Li2MgCl4 (Cmmm) | PET-OMat-S (machine-learned potential) | lowest optical phonon at the zone centre (negative if imaginary): 92.19 cm⁻¹
Ti<sub>5</sub>Fe<sub>4</sub>Au (P4/mmm) | PBEsol | lowest optical phonon at the zone centre (negative if imaginary): 47.30 cm⁻¹
LaIr<sub>2</sub>Ga<sub>2</sub> (P4/nmm) | PBEsol | lowest optical phonon at the zone centre (negative if imaginary): 40.84 cm⁻¹
potassium fluorozirconate (P-62m) | PBEsol | lowest optical phonon at the zone centre (negative if imaginary): 76.31 cm⁻¹
Al6PAs5 (R3) | PET-MAD-S 1.6 (machine-learned potential) | lowest optical phonon at the zone centre (negative if imaginary): 81.44 cm⁻¹
Mg<sub>3</sub>SnGe<sub>5</sub>P<sub>6</sub> (Cm) | PET-OMat-S (machine-learned potential) | lowest optical phonon at the zone centre (negative if imaginary): 74.32 cm⁻¹
Cu2GeSb2 (I-42d) | PET-OMat-S (machine-learned potential) | lowest optical phonon at the zone centre (negative if imaginary): -72.10 cm⁻¹
MgPb<sub>5</sub>Se<sub>2</sub>Te<sub>4</sub> (P3m1) | r²SCAN | lowest optical phonon at the zone centre (negative if imaginary): 17.73 cm⁻¹
AuInS<sub>2</sub> (P4<sub>2</sub>/m) | PBEsol (remark: doubtful: it relaxed to a cell whose proportions differ from the given one's by over 8%) | lowest optical phonon at the zone centre (negative if imaginary): 42.32 cm⁻¹ | mean electronic relative permittivity: 5.042 | long-wavelength refractive index (mean over directions): 2.245 | birefringence (extraordinary less ordinary index): 0.160
CdAg<sub>4</sub>As<sub>2</sub> (R-3m) | PET-OMat-S (machine-learned potential) | lowest optical phonon at the zone centre (negative if imaginary): 34.93 cm⁻¹
Hf<sub>3</sub>Zr<sub>3</sub>PtSb<sub>2</sub> (P-62m) | PET-OMat-S (machine-learned potential) | lowest optical phonon at the zone centre (negative if imaginary): 80.27 cm⁻¹
MnFe<sub>3</sub> (Pmmn) | SevenNet-0 (machine-learned potential) | lowest optical phonon at the zone centre (negative if imaginary): 101.9 cm⁻¹